According to DFT (r2SCAN), the Ba(PF6)F(01-1) surface (P-1, triclinic) (terminated by F over F, F and P, from the bulk band edges) has an ionisation energy of 9.6 eV.